HISS run on PbNi3 [#221], at the lattice parameters of Pt3Pb (remark: without LO-TO splitting) finished: highest phonon wavenumber at q = 0 (without LO–TO splitting) = 133 cm-1